Relaxed structures from a DFT study of the C vacancy at the Si core of the 90° Shockley partial in SiC (F-43m)

They can include metastable forms and reference structures, such as a clean host or a free molecule. Learned potentials proposed many of the starting structures, and made any amorphous part.

The defect in the dipole's cell (C287Si288, charge -2), relaxed in r2SCAN:
575
Lattice="15.0888 -15.1411 0.0158 16.9147 15.1411 -0.0209 0 0 12.3218" pbc="T T T"
C 12.056 -10.413 0.013
Si 13.839 -9.775 0.01
C 8.441 -7.878 0.023
C 13.822 -7.882 0.012
Si 15.607 -7.252 0.008
Si 10.234 -7.222 0.02
C 15.64 -5.364 0.011
C 20.924 -5.381 0.006
C 10.255 -5.3 0.022
Si 22.695 -4.784 0.022
Si 6.602 -4.689 0.019
Si 12.077 -4.697 0.022
Si 17.426 -4.733 0.006
C 22.749 -2.898 0.024
C 27.845 -2.914 0.007
C 6.524 -2.799 0.011
C 12.167 -2.805 0.032
C 17.531 -2.846 0.005
Si 2.874 -2.198 0.006
Si 14.012 -2.191 0.019
C 2.621 -0.31 0.018
C 14.268 -0.308 0.023
Si 16.076 0.324 0.002
C 16.277 2.213 0.001
C 27.27 2.159 0.005
Si 18.077 2.841 -0.003
Si 29.047 2.833 -0.007
Si 12.825 2.899 0.002
C 18.155 4.735 0.002
C 23.55 4.683 0.03
C 12.87 4.77 0.005
Si 25.351 5.336 0.008
Si 14.631 5.378 0.003
Si 19.95 5.354 0.006
C 9.339 7.251 -0.007
C 14.637 7.258 0.006
C 19.967 7.253 0.004
Si 11.103 7.856 0.018
Si 16.4 7.888 0
Si 21.756 7.889 0.01
C 11.08 9.72 0.047
C 16.362 9.776 -0.005
C 21.73 9.79 -0.001
Si 12.826 10.358 0.005
Si 18.126 10.408 -0.008
C 18.028 12.298 -0.019
Si 10.893 0.505 0.134
Si 23.541 2.758 0.066
Si 24.518 -2.321 0.171
C 25.056 -0.497 0.605
Si 8.798 0.533 1.154
C 26.592 -0.491 1.315
C 8.462 2.363 1.427
C 13.057 -12.934 1.545
Si 14.822 -12.295 1.547
C 14.741 -10.406 1.548
C 20.041 -10.377 1.527
Si 16.511 -9.772 1.545
C 16.491 -7.886 1.546
C 21.778 -7.885 1.537
Si 18.262 -7.252 1.543
Si 23.545 -7.291 1.549
C 18.289 -5.371 1.545
Si 20.062 -4.753 1.547
C 20.145 -2.869 1.541
C 9.356 -2.634 1.538
Si 16.685 -2.204 1.545
C 22.169 -0.381 1.491
C 16.929 -0.318 1.531
Si 3.499 0.335 1.549
Si 18.752 0.31 1.5
Si 30.18 0.313 1.509
C 3.278 2.223 1.525
C 13.645 2.227 1.546
C 18.959 2.2 1.53
Si 15.423 2.848 1.543
Si 20.791 2.804 1.535
Si 5.01 2.889 1.509
Si 10.207 2.973 1.514
C 15.497 4.739 1.543
C 20.846 4.709 1.544
C 26.244 4.668 1.541
C 10.225 4.819 1.531
Si 6.707 5.394 1.506
Si 11.994 5.39 1.544
Si 17.274 5.366 1.542
C 17.289 7.259 1.541
Si 13.749 7.877 1.547
Si 19.069 7.886 1.542
C 13.714 9.755 1.548
C 19.034 9.783 1.536
Si 15.463 10.397 1.536
Si 20.815 10.421 1.538
C 15.371 12.283 1.523
Si 17.112 12.931 1.521
C 16.895 14.822 1.513
Si 11.131 -9.798 1.554
C 11.127 -7.882 1.554
Si 7.543 -7.227 1.564
Si 12.926 -7.247 1.554
C 23.54 -5.442 1.559
C 7.54 -5.298 1.558
C 12.959 -5.349 1.558
Si 25.288 -4.835 1.625
Si 14.765 -4.726 1.552
Si 9.345 -4.613 1.554
C 3.811 -2.824 1.551
C 14.869 -2.836 1.557
Si 21.917 -2.27 1.554
Si 26.963 -2.327 1.554
Si 5.597 -2.167 1.567
Si 11.294 -2.117 1.567
C 5.341 -0.275 1.574
C 11.689 -0.27 1.631
Si 13.459 0.336 1.584
Si 26.269 2.731 1.553
Si 22.653 5.329 1.569
C 11.991 7.254 1.555
C 22.665 7.25 1.552
C 25.261 -2.991 1.715
C 24.383 2.109 1.657
Si 23.916 0.234 1.869
C 29.282 -0.334 3.008
Si 21.333 0.269 3.02
Si 27.404 0.267 2.962
C 5.869 2.316 3.049
Si 7.624 2.917 3.015
C 7.591 4.79 3.04
C 15.726 -12.927 3.084
Si 17.481 -12.291 3.083
C 12.051 -10.421 3.09
C 17.401 -10.406 3.082
Si 13.836 -9.779 3.087
Si 19.159 -9.768 3.076
C 8.439 -7.886 3.101
C 13.821 -7.887 3.09
C 19.133 -7.893 3.081
Si 15.606 -7.255 3.087
Si 20.896 -7.277 3.079
Si 10.232 -7.224 3.091
C 15.641 -5.367 3.089
C 20.901 -5.417 3.085
C 10.25 -5.299 3.088
Si 22.665 -4.844 3.093
Si 6.62 -4.671 3.102
Si 12.071 -4.695 3.098
Si 17.426 -4.734 3.085
C 22.672 -3.018 3.09
C 27.848 -2.9 3.102
C 6.558 -2.766 3.103
C 12.15 -2.801 3.11
C 17.529 -2.849 3.083
Si 2.869 -2.203 3.087
Si 14.008 -2.189 3.099
Si 19.317 -2.223 3.079
C 2.64 -0.311 3.075
C 14.284 -0.308 3.116
C 19.542 -0.335 3.058
Si 0.838 0.322 3.065
Si 16.091 0.321 3.088
Si 6.135 0.466 3.126
Si 10.731 0.458 3.117
C 16.283 2.211 3.08
C 21.657 2.157 3.097
C 27.245 2.165 3.065
C 11.034 2.309 3.058
Si 18.083 2.837 3.075
Si 29.036 2.822 3.059
Si 12.797 2.875 3.078
C 18.157 4.732 3.08
C 23.546 4.681 3.13
C 12.856 4.755 3.084
Si 25.351 5.33 3.089
Si 9.346 5.403 3.073
Si 14.623 5.37 3.083
Si 19.952 5.352 3.084
C 9.339 7.259 3.081
C 14.632 7.252 3.086
C 19.968 7.253 3.082
Si 11.107 7.851 3.102
Si 16.397 7.884 3.081
Si 21.759 7.89 3.089
C 11.09 9.704 3.129
C 16.359 9.773 3.077
C 21.738 9.797 3.08
Si 12.826 10.361 3.094
Si 18.123 10.405 3.074
C 18.025 12.295 3.063
Si 14.466 12.918 3.055
Si 8.423 -2.079 3.166
Si 23.53 2.759 3.187
Si 24.352 -2.346 3.268
C 23.843 -0.513 3.732
Si 8.363 0.211 4.025
C 22.302 -0.501 4.405
C 26.734 -0.379 4.547
C 8.476 2.253 4.519
C 13.043 -12.937 4.62
Si 14.817 -12.3 4.622
C 14.737 -10.41 4.627
C 20.042 -10.378 4.618
Si 11.149 -9.778 4.632
Si 16.508 -9.775 4.623
C 11.137 -7.874 4.629
C 16.487 -7.889 4.626
C 21.78 -7.885 4.619
Si 18.258 -7.256 4.621
Si 23.546 -7.283 4.637
Si 7.54 -7.238 4.644
Si 12.931 -7.245 4.629
C 12.965 -5.351 4.63
C 18.283 -5.377 4.625
C 23.541 -5.426 4.645
C 7.54 -5.319 4.641
Si 20.055 -4.766 4.623
Si 9.359 -4.674 4.646
Si 14.768 -4.727 4.629
C 20.13 -2.892 4.622
C 3.798 -2.837 4.629
C 14.877 -2.841 4.63
Si 21.899 -2.327 4.612
Si 26.957 -2.271 4.632
Si 5.571 -2.171 4.625
Si 16.688 -2.204 4.624
C 5.252 -0.289 4.617
C 16.933 -0.319 4.623
Si 3.478 0.331 4.614
Si 13.415 0.339 4.644
Si 18.734 0.314 4.605
Si 30.16 0.311 4.567
C 3.278 2.223 4.606
C 13.637 2.226 4.621
C 18.948 2.204 4.618
Si 15.421 2.845 4.619
Si 20.772 2.818 4.623
Si 26.338 2.809 4.638
Si 5.014 2.886 4.599
Si 10.191 2.915 4.597
C 15.495 4.737 4.622
C 20.838 4.717 4.629
C 26.279 4.71 4.624
C 10.221 4.784 4.611
Si 6.711 5.389 4.586
Si 11.987 5.376 4.627
Si 17.275 5.363 4.621
C 11.989 7.244 4.639
C 17.288 7.255 4.621
C 22.66 7.25 4.634
Si 13.748 7.87 4.628
Si 19.067 7.882 4.622
C 13.716 9.746 4.628
C 19.031 9.777 4.616
Si 15.462 10.398 4.616
Si 20.81 10.413 4.617
C 15.37 12.289 4.601
Si 17.113 12.932 4.6
C 16.897 14.824 4.576
Si 25.297 -4.824 4.684
C 25.276 -2.972 4.741
C 9.39 -2.781 4.667
Si 11.27 -2.148 4.659
C 11.552 -0.258 4.685
C 24.557 2.142 4.742
Si 22.645 5.337 4.651
Si 24.986 0.261 4.953
C 7.869 -0.315 5.955
Si 8.326 -2.15 6.13
C 19.63 -0.338 6.104
C 29.364 -0.338 6.122
Si 0.833 0.322 6.149
Si 6.123 0.345 6.132
Si 21.506 0.26 6.051
Si 27.569 0.265 6.08
C 5.895 2.241 6.126
C 21.688 2.158 6.139
Si 7.621 2.889 6.059
C 7.589 4.77 6.114
Si 9.345 5.387 6.145
C 18.03 12.3 6.146
Si 14.471 12.909 6.142
C 15.72 -12.927 6.162
Si 17.475 -12.29 6.158
C 12.055 -10.414 6.173
C 17.401 -10.401 6.16
Si 13.838 -9.776 6.17
Si 19.157 -9.751 6.15
C 8.441 -7.888 6.184
C 13.821 -7.883 6.171
C 19.138 -7.874 6.159
Si 15.605 -7.252 6.168
Si 20.906 -7.257 6.157
Si 10.24 -7.245 6.176
C 15.639 -5.364 6.171
C 20.924 -5.381 6.166
C 10.269 -5.345 6.171
Si 22.695 -4.785 6.183
Si 6.6 -4.704 6.177
Si 12.082 -4.713 6.172
Si 17.425 -4.733 6.166
C 22.748 -2.898 6.186
C 27.845 -2.914 6.168
C 6.522 -2.82 6.172
C 12.184 -2.821 6.169
C 17.531 -2.845 6.165
Si 2.878 -2.199 6.169
Si 14.021 -2.195 6.168
Si 19.327 -2.22 6.154
C 2.648 -0.309 6.162
C 14.287 -0.311 6.164
Si 16.085 0.323 6.153
C 16.279 2.213 6.16
C 27.27 2.159 6.166
C 11.079 2.356 6.152
Si 18.078 2.841 6.157
Si 23.54 2.756 6.227
Si 29.047 2.832 6.153
Si 12.827 2.901 6.161
C 18.154 4.734 6.163
C 23.549 4.68 6.192
C 12.871 4.77 6.167
Si 25.35 5.33 6.17
Si 14.632 5.378 6.164
Si 19.949 5.352 6.167
C 9.339 7.245 6.158
C 14.637 7.259 6.168
C 19.965 7.251 6.165
Si 11.103 7.853 6.181
Si 16.401 7.888 6.162
Si 21.754 7.884 6.17
C 11.08 9.718 6.209
C 16.362 9.777 6.158
C 21.727 9.783 6.161
Si 12.826 10.357 6.167
Si 18.127 10.409 6.155
Si 24.518 -2.321 6.332
Si 10.915 0.507 6.298
C 25.055 -0.497 6.767
Si 8.821 0.495 7.313
C 26.592 -0.492 7.476
C 9.413 -2.749 7.643
C 8.457 2.314 7.616
C 13.058 -12.934 7.705
Si 14.823 -12.294 7.704
C 14.741 -10.406 7.708
C 20.036 -10.372 7.679
Si 11.132 -9.803 7.717
Si 16.511 -9.772 7.703
C 11.129 -7.891 7.719
C 16.49 -7.886 7.706
C 21.776 -7.885 7.692
Si 12.927 -7.25 7.715
Si 18.261 -7.252 7.701
Si 23.544 -7.292 7.709
Si 7.544 -7.232 7.725
C 12.961 -5.351 7.718
C 18.287 -5.37 7.705
C 23.539 -5.442 7.72
C 7.549 -5.304 7.717
Si 20.06 -4.752 7.706
Si 9.369 -4.667 7.688
Si 14.765 -4.726 7.712
C 20.143 -2.868 7.702
C 3.825 -2.815 7.716
C 14.871 -2.835 7.715
Si 21.916 -2.27 7.715
Si 26.963 -2.327 7.715
Si 11.333 -2.151 7.7
Si 16.687 -2.203 7.704
Si 5.617 -2.145 7.722
C 22.168 -0.38 7.652
C 5.35 -0.258 7.731
C 16.932 -0.317 7.69
Si 3.504 0.34 7.701
Si 13.5 0.329 7.723
Si 18.754 0.311 7.661
Si 30.182 0.314 7.666
C 3.271 2.226 7.68
C 13.651 2.223 7.704
C 18.96 2.2 7.691
Si 26.269 2.729 7.714
Si 15.427 2.849 7.703
Si 20.791 2.804 7.696
Si 4.999 2.896 7.654
Si 10.204 2.944 7.681
C 15.498 4.739 7.704
C 20.847 4.71 7.706
C 26.244 4.665 7.703
C 10.222 4.798 7.697
Si 22.653 5.329 7.731
Si 6.704 5.392 7.652
Si 11.99 5.381 7.705
Si 17.276 5.367 7.703
C 11.989 7.247 7.718
C 17.291 7.261 7.703
C 22.666 7.25 7.714
Si 13.748 7.874 7.708
Si 19.072 7.891 7.703
C 13.713 9.752 7.71
C 19.04 9.787 7.698
Si 15.463 10.396 7.698
Si 20.822 10.43 7.698
C 15.371 12.283 7.684
Si 17.112 12.931 7.682
C 16.9 14.823 7.666
Si 25.288 -4.836 7.786
C 11.759 -0.298 7.753
C 24.383 2.108 7.819
C 25.261 -2.992 7.876
Si 23.915 0.234 8.03
C 9.107 -0.278 9.05
Si 27.405 0.267 9.123
C 15.721 -12.926 9.243
Si 17.475 -12.288 9.241
C 17.399 -10.404 9.241
Si 13.836 -9.779 9.25
Si 19.155 -9.763 9.231
C 19.131 -7.89 9.239
Si 15.606 -7.253 9.249
Si 20.894 -7.274 9.235
C 20.9 -5.415 9.244
Si 17.425 -4.734 9.247
C 17.526 -2.848 9.246
Si 2.872 -2.198 9.245
Si 19.315 -2.222 9.241
Si 8.607 -2.101 9.204
C 2.631 -0.307 9.228
C 19.54 -0.334 9.221
C 29.284 -0.334 9.167
Si 0.833 0.323 9.22
Si 21.332 0.27 9.182
C 11.02 2.242 9.22
C 16.287 2.213 9.242
C 27.246 2.165 9.226
C 5.825 2.354 9.211
Si 18.086 2.84 9.236
Si 29.037 2.822 9.221
Si 7.583 2.949 9.154
Si 12.793 2.855 9.238
C 12.849 4.739 9.244
C 18.161 4.736 9.241
C 7.581 4.806 9.192
Si 9.344 5.4 9.23
Si 14.62 5.363 9.244
Si 19.957 5.358 9.245
C 14.63 7.247 9.247
C 9.338 7.256 9.241
C 19.977 7.265 9.243
Si 16.397 7.883 9.242
Si 21.772 7.905 9.248
C 16.36 9.772 9.238
C 21.762 9.828 9.239
Si 18.125 10.407 9.235
C 18.027 12.297 9.224
Si 14.465 12.918 9.215
C 12.052 -10.421 9.254
C 8.441 -7.885 9.264
C 13.821 -7.885 9.254
Si 10.235 -7.227 9.257
C 15.639 -5.365 9.252
C 10.254 -5.304 9.253
Si 22.664 -4.842 9.252
Si 12.075 -4.699 9.261
Si 6.654 -4.635 9.259
C 22.672 -3.016 9.251
C 27.848 -2.9 9.262
C 12.159 -2.803 9.272
C 6.646 -2.67 9.255
Si 14.017 -2.188 9.261
C 14.296 -0.306 9.279
Si 10.87 0.349 9.254
Si 16.099 0.322 9.251
Si 6.024 0.501 9.337
C 21.657 2.158 9.259
Si 23.53 2.759 9.348
C 23.547 4.682 9.292
Si 25.351 5.33 9.251
Si 11.106 7.849 9.262
C 11.089 9.703 9.29
Si 12.825 10.36 9.255
Si 24.352 -2.345 9.429
C 23.843 -0.512 9.893
Si 8.109 0.52 10.382
C 22.301 -0.5 10.567
C 26.736 -0.378 10.707
Si 30.159 0.311 10.728
C 8.439 2.331 10.688
Si 6.7 5.406 10.743
C 16.894 14.825 10.736
C 13.043 -12.937 10.782
Si 14.816 -12.3 10.785
C 14.738 -10.409 10.789
C 20.032 -10.364 10.782
Si 11.149 -9.774 10.797
Si 16.509 -9.775 10.785
C 11.136 -7.866 10.798
C 16.488 -7.889 10.788
C 21.776 -7.874 10.776
Si 18.259 -7.256 10.783
Si 23.545 -7.279 10.795
Si 7.543 -7.227 10.803
Si 12.931 -7.24 10.795
C 18.283 -5.377 10.787
C 23.541 -5.424 10.804
C 7.547 -5.299 10.801
C 12.962 -5.345 10.8
Si 20.055 -4.766 10.784
Si 25.297 -4.823 10.844
Si 14.767 -4.724 10.795
Si 9.36 -4.649 10.804
C 20.13 -2.892 10.783
C 3.808 -2.831 10.783
C 14.872 -2.837 10.799
C 9.397 -2.724 10.812
Si 21.899 -2.326 10.773
Si 26.958 -2.27 10.792
Si 16.686 -2.203 10.789
Si 5.581 -2.142 10.786
Si 11.289 -2.144 10.829
C 5.167 -0.28 10.808
C 16.929 -0.318 10.791
Si 3.427 0.333 10.789
Si 13.43 0.341 10.815
Si 18.732 0.315 10.769
C 3.259 2.228 10.771
C 13.639 2.225 10.784
C 18.948 2.206 10.781
Si 15.423 2.846 10.78
Si 20.773 2.82 10.784
Si 26.34 2.81 10.799
Si 4.986 2.908 10.765
Si 10.195 2.904 10.755
C 15.496 4.737 10.783
C 20.841 4.721 10.79
C 26.28 4.713 10.786
C 10.217 4.773 10.766
Si 22.647 5.342 10.812
Si 11.985 5.372 10.786
Si 17.276 5.364 10.781
C 11.987 7.24 10.799
C 17.29 7.257 10.782
C 22.664 7.26 10.794
Si 13.747 7.868 10.788
Si 19.071 7.886 10.782
C 13.715 9.744 10.788
C 19.037 9.781 10.775
Si 15.462 10.397 10.776
Si 20.817 10.423 10.777
C 15.369 12.288 10.761
Si 17.111 12.932 10.759
C 25.276 -2.971 10.901
C 11.581 -0.262 10.858
C 24.558 2.143 10.903
Si 24.987 0.262 11.114
C 7.818 -0.262 12.073
Si 21.506 0.261 12.212
Si 27.569 0.266 12.241
Si 7.594 2.946 12.241
C 15.717 -12.927 12.327
Si 17.471 -12.288 12.327
C 17.4 -10.4 12.326
Si 19.156 -9.748 12.32
C 19.138 -7.873 12.324
Si 20.907 -7.256 12.321
Si 19.328 -2.22 12.316
Si 8.313 -2.096 12.288
C 19.63 -0.338 12.266
C 29.365 -0.337 12.284
Si 0.82 0.321 12.318
Si 6.058 0.358 12.303
C 21.689 2.159 12.3
C 5.881 2.256 12.286
C 11.074 2.353 12.312
C 7.577 4.803 12.273
Si 9.344 5.395 12.302
Si 14.471 12.909 12.303
